O at an interstitial site in amorphous In-Zn oxide (In:Zn = 1:1 at. ratio), at a site where it rests at charge 0 as a peroxide ion, with O bonded to In at 2.19 Å, In at 2.23 Å, In at 2.30 Å, and O bonded to Zn at 1.99 Å, In at 2.27 Å, Fermi level at the conduction band minimum, against ½O2 by DFT-HSE06 (remark: a learned potential made the glass; not checked against measurements, and a related check on crystals missed; a single hole may be bound too weakly; one site in one model; includes a lasting rearrangement of the glass) -> E_f (q = -1) 0.73 eV
non-crystalline In–Ga–Zn oxide with [In]:[Ga]:[Zn] = 4:1:1, In atom (bonded to 6 O at 2.06 to 2.52 Å), defect-free, quenched sample 2 by r2SCAN with semicore states (remark: such values missed their lab check, which had only other elements; a learned potential made the glass; the sign means little, as η is near 1) -> indium-115 quadrupolar coupling C_Q 334 MHz
isolated neutral Cr–Sb atom pair, lowest electronic state found, head-on collision, by centre-of-mass energy by scalar-relativistic LDA (remark: not checked against measurements) -> r_min(E = 1000 eV) 0.611 Å, r_min(E = 3000 eV) 0.4322 Å
c-boron nitride, Sb substituting for B (Sb(B)), charge +2, no free-carrier scattering, 1e20 defects/cm³ by PBEsol (partly with r2SCAN force constants) + T-matrix and Boltzmann transport (remark: the same calculation in r2SCAN missed its lab check on dopants that give free carriers; the defect's scattering is probably a little low; from a small supercell, whose images affect the defect strongly) -> lattice thermal conductivity κL at 300 K for a boundary mean free path of 20 nm 57.4 W/(m K), lattice thermal conductivity κL at 300 K for a boundary mean free path of 100 nm 138 W/(m K), lattice thermal conductivity κL at 300 K for a boundary mean free path of 1000 nm 225 W/(m K)
diamond cubic silicon, defect pair of a substitutional Ge atom and a native Si interstitial (Ge(Si)–Si(i)), charge +1, spin 1/2, about Cs symmetry, nucleus: Si with 4 Si at 2.35 to 2.37 Å, 4.47 Å from the atom with the most spin by DFT-HSE06 (remark: this charge is never the stable one; the isotropic part lacks core polarization) -> eigenvalue of A(²⁹Si) closest to zero -57.4 MHz, intermediate-magnitude principal value of the ²⁹Si hyperfine tensor -57.5 MHz, largest-magnitude principal component of A(²⁹Si) -64.3 MHz
OSiO* → SiO* + O* on Ni/Si-terminated NiSi(111) by harmonic transition-state theory on r2SCAN+rVV10//rev-vdW-DF2 (remark: the same calculation in rev-vdW-DF2 missed its lab check on barriers; the barrier may be too low, as DFT didn't follow the whole path) -> log₁₀ of the forward rate constant kf (s⁻¹) at 200 °C 7.6, log₁₀ of the forward rate constant kf (s⁻¹) at 300 °C 8.5, log₁₀ of the forward rate constant kf (s⁻¹) at 400 °C 9.1, log10(k_rev/s⁻¹) at 300 °C, per site at unit coverages 4.5
gas-phase dissociative ionization e⁻ + Zn(OH)(hfac) → Zn(OH)⁺ + hfac + 2 e⁻, hfac: hexafluoroacetylacetonato by r2SCAN-D4//ωB97X-D3(BJ) (remark: not checked against measurements) -> Eth (thermochemical, 0 K) 13.06 eV
gas-phase oxidative addition WCp2 + NH3 → WH(NH2)Cp2 by PBE0-D3(BJ)//ωB97X-D3(BJ) (remark: the same calculation in ωB97M-V missed its lab check on transition metals' reaction enthalpies; strong spin-orbit coupling is left out) -> enthalpy change from reactants to products at 298 K -104.1 kJ/mol
methylated amorphous SiO2 (a model of SiOCH), with 2.8 Si-CH3 and 1.4 OH per nm², reaction O-H* + MoO2Cl2 → O-MoO2Cl* + HCl at a full inhibitor layer of acetic acid (bound by AcOH + OH* → C2H3O2* + H2O; 0.7 per nm²), 1.45 nm² cell by r2SCAN+rVV10 (remark: one patch of a glass that a learned potential made; the slab may have a lower form) -> H–Cl distance between the reacting atoms in the transition state 1.46 Å, Mo–O distance between the reacting atoms in the transition state 2.01 Å, O–H distance between the reacting atoms in the transition state 1.32 Å, Mo–Cl distance between the reacting atoms in the transition state 2.79 Å
cubic RuAl (ruthenium aluminide) [Pm-3m], bound Cl–vacancy pair, with the vacancy on the Ru site,, Cl next to 8 Al and 3 Ru, including the vacancy's formation, Cl taken from Cl2 gas, removed Ru referred to the pure element by RPBE on rescaled r2SCAN geometries (remark: not checked against measurements) -> solution energy E_sol excluding zero-point energy 3.11 eV, solution energy including r2SCAN zero-point energy 3.12 eV
orthorhombic Sr3Tl5 [Cmcm], r2SCAN structure, axes b < a < c by LAK + Boltzmann transport with a constant relaxation time (remark: the same calculation in r2SCAN missed its lab check on Hall coefficients for a constant mean free path; a component's sign depends on the scattering that is assumed) -> 295 K ordinary Hall coeff. (low field, B along a, − for electrons, + for holes) -3.09 ×10⁻¹⁰ m³/C, ordinary RH (B ∥ b, B → 0, 295 K) -3.65 ×10⁻¹⁰ m³/C, ordinary weak-field Hall coefficient at 295 K with the field along the c axis (negative for electron-like carriers) -1.12 ×10⁻¹⁰ m³/C, ordinary ⟨RH⟩ (295 K, B → 0, orientation average) -2.62 ×10⁻¹⁰ m³/C
gas-phase ion-pair formation e⁻ + MoMeF → MoF⁺ + CH3⁻ + e⁻ by r2SCAN-D4//ωB97X-D3(BJ) (remark: not checked against measurements) -> Eth (thermochemical, 0 K) 10.70 eV
am-Ga2O3, Ga atom (bonded to 4 O and 1 H; to 4 O without the defect; 1.85 Å from the defect) at interstitial H (charge -1; as H on metal; nearest metals Ga at 1.6 Å, Ga at 1.9 Å, Ga at 2.8 Å, Ga at 2.9 Å and Ga at 2.9 Å) by DFT-r2SCAN (remark: such values missed their lab check; a learned potential made the glass; usually not the lowest form at this charge; the sign means little, as η is near 1) -> C_Q(⁷¹Ga) 10.0 MHz, asymmetry parameter of the nuclear quadrupole interaction 0.97
bare Ru(0001) surface, reaction Ru(tmm)(CO)3 → C7H5O3Ru* + H* (by C-H scission; Ru(tmm)(CO)3 = tricarbonyl(trimethylenemethane)ruthenium) at a full inhibitor layer of butanal (bound by butanal → C4H7O* + ½ H2; 3.8 per nm²), less one molecule per cell,, 1.57 nm² cell by rev-vdW-DF2//r2SCAN+rVV10 (remark: not checked against measurements; the inhibitors move aside, over an unknown barrier) -> reaction energy to the adsorbed products, relative to the separated reactants -0.67 eV
an adlayer of AlCl on Pt(111), 1.29 nm² cell by r2SCAN+rVV10//rev-vdW-DF2 (remark: not checked against measurements; the surface itself rearranges; lies above a mixture of thinner and denser layers in rev-vdW-DF2) -> E_ads per adsorbate at 11.7 nm⁻² (average, negative = bound) -3.60 eV
gaseous Hf(OMe)4(NHMe2)⁺, doublet, in loosely held pieces, cation of: (dimethylamine)tetramethoxohafnium by ωB97X-D3(BJ) (remark: DFT may falsely share the charge between the ion's pieces) -> zero point energy (ZPE) 7.030 eV
gaseous TiCl4(NH3)⁺, doublet, cation of: amminetetrachlorotitanium by ωB97X-D3(BJ) -> largest angle subtended at Ti by Cl and N 150 °
tetragonal Ru4Al3B2 [P4/mmm], r2SCAN structure by HSE06 + Boltzmann transport with a constant mean free path (remark: not checked against measurements) -> transverse Lorentz-force magnetoresistance Δρ/ρ (mean over three axes, B × MFP = 100 T nm) 2.6 %, transverse Lorentz-force magnetoresistance Δρ/ρ (mean over three axes, B × MFP = 1000 T nm) 61 %, longitudinal orbital MR (three-axis average, field × mean free path = 100 T nm) 0.78 %, longitudinal orbital MR (three-axis average, field × mean free path = 1000 T nm) 12 %
anatase-phase TiO2/SnO2 superlattice with (001) interfaces, 2 and 2 cation planes in turn, stress-free, space group Pmma by r2SCAN+rVV10 (remark: not checked against measurements) -> VBM O fraction 0.95, relative contribution of Ti orbitals to the CB edge 0.98
CH3C-covered Si-terminated TiSi(210) surface (cell axes b < c < a), 0.97 nm² cell by rev-vdW-DF2 (remark: not checked against measurements; a forced packing, past saturation) -> average formation energy per adsorbate with respect to CH4 and H2 gases, 11.3 adsorbates/nm² 2.79 eV
amorphous In-Ga-Zn oxide (In:Ga:Zn = 3:1:2), O atom (bonded to 2 Ga and 2 Zn; 3.07 Å from the defect) at interstitial H (charge -1; as H on metal; nearest metals Zn at 1.7 Å, Zn at 1.7 Å, In at 3.0 Å, In at 3.2 Å and Ga at 3.3 Å) by LAK on r2SCAN geometries (remark: such values missed their lab check; a learned potential made the glass; the structure isn't a minimum in HSE06; usually not the lowest form at this charge; includes a lasting rearrangement of the glass; the sign means little, as η is near 1) -> ¹⁷O quadrupole coupling C_Q (eQV_zz/h) -2.08 MHz
B-niobium(V) oxide by optB88-vdW//rev-vdW-DF2 (remark: not checked against measurements; has imaginary modes) -> formation free energy at 200 °C including harmonic vibrational contributions, with solid Nb and O2 gas at 1 bar as reference states -2.575 eV/atom, formation free energy at 300 °C including harmonic vibrational contributions, with solid Nb and O2 gas at 1 bar as reference states -2.510 eV/atom, formation free energy at 400 °C including harmonic vibrational contributions, with solid Nb and O2 gas at 1 bar as reference states -2.445 eV/atom
a-InGaZnO4 at a low density of 4.75 g/cm³, O atom (bonded to 2 In, 1 Ga and 1 Zn; to 1 In, 1 Ga and 1 Zn without the defect; 2.98 Å from the defect) at an O vacancy (charge +2; the missing O was bonded to 1 In and 1 Ga; nearest metals In at 2.4 Å, Ga at 2.5 Å, In at 3.0 Å, Ga at 3.3 Å and Zn at 3.3 Å) by DFT-r2SCAN (remark: not checked against measurements; a learned potential made the glass; includes a lasting rearrangement of the glass; without the cell's charged background, about 0.2 eV higher per unit of positive charge; with the core hole its sign may differ) -> initial-state oxygen 1s core-electron binding energy minus its mean value in the film without defects 0.48 eV, defect-induced initial-state shift in the O 1s binding energy of the same atom 0.39 eV
β-silicon nitride [P63/m], defect pair of C substituting for Si and the H interstitial (C(Si)–H(i)), charge 0, spin 1/2, about Cs symmetry, nucleus: N with 1 C at 1.47 Å and 2 Si at 1.77 to 1.80 Å, 1.47 Å from the atom with the most spin, mean of 2 alike by DFT-HSE06 (remark: this charge is never the stable one) -> ¹⁴N isotropic hyperfine coupling constant 7.06 MHz, dipolar hyperfine coupling T of ¹⁴N (A∥ = A_iso + 2T) 3.18 MHz, atomic spin population (Voronoi partitioning) 0.061 electrons, s-projected spin magnetization within the atom's PAW sphere 0.002 electrons, PAW-sphere p spin population of the atom 0.022 electrons